Simulation summary

1. Sc4Hf3O12 (space group R3): PBE volume 11.8 Å³ per atom
2. MnMoO4 (space group I-4): r2SCAN+U+rVV10 computed least direct gap 3.51 eV
3. ordered Na₀.₅Li₀.₅BaH₃ (space group Fm3̄m, #225): r2SCAN formation energy -0.55 eV per atom
4. Ni₁₀H (space group P4/m, #83): r2SCAN largest atomic moment 0.84 μB, magnetisation 0.75 T, size of the spin polarisation at Fermi level 78 %, lead of parallel spins over the best other order 53 meV per magnetic atom
5. Li2CrO3 (space group C2/m), double counting: following, kelvin: 600: PBEsol+DMFT at 600 K, paramagnetic gap of the paramagnet by DMFT 0.0 eV, mass enhancement by DMFT 5.5, electronic heat capacity coefficient γ by DMFT, per formula unit 33.5 mJ/(mol K²), paramagnet's largest lasting local moment along one axis by DMFT 1.9 μB, largest instantaneous local moment along one axis by DMFT 2.31 μB
6. LiEuSb (space group P6̄m2, #187): r2SCAN+rVV10 formation energy -1.00 eV per atom
7. CsLa₂CuSe₆ (space group C2/c, #15), compare: mixture: PBE against the same mixture energy in PBE above the mixture of its competing phases -5 meV per atom
8. Cs₂ZnVF₆ (space group Fm3̄m, #225): r2SCAN+U density 5.38 g/cm³, energy above competing phases 57 meV/atom